UFeH6 (C2/m) by r2SCAN -> atomic volume 7.3 Å³/atom
CrAlB (Cmcm) by r2SCAN -> ρλ figure of merit along the worst transport axis 92.3 ×10⁻¹⁶ Ω m²
ZnMnO(AsO4) (Pnma) by r2SCAN+U -> n(Zn 3d) per atom summed over filled states 9.9, band center ε_3d − E_VBM of occupied Zn states -5.40 eV, n(Mn 3d) per atom summed over filled states 4.9, band center ε_3d − E_VBM of occupied Mn states -3.82 eV, n(As 4s) per atom summed over filled states 0.5, band center ε_4s − E_VBM of occupied As states -10.13 eV
C8H7N3O3 (Cc) by r2SCAN+rVV10 -> n(C 2p) per atom summed over filled states 2.6, band center ε_2p − E_VBM of occupied C states -5.19 eV, n(H 1s) per atom summed over filled states 0.7, band center ε_1s − E_VBM of occupied H states -6.29 eV, n(O 2p) per atom summed over filled states 4.4, band center ε_2p − E_VBM of occupied O states -3.88 eV
K2NiP2O6 (R-3m) by r2SCAN+U -> E_f -2.22 eV/atom
Sr2PdAuN (P4/mmm) by r2SCAN -> density of states at the Fermi level with spin-orbit coupling 0.40 per eV per atom
La6Sn2Te3Se (C2/m) by r2SCAN+rVV10 -> density of states at the Fermi level with spin-orbit coupling 0.37 per eV per atom
La3Au2In9 (Immm) by r2SCAN -> In–In nearest-neighbor distance 2.86 angstrom, nearest-neighbour Au–In distance 2.89 angstrom, nearest-neighbour La–Au distance 3.32 angstrom, nearest-neighbour La–In distance 3.35 angstrom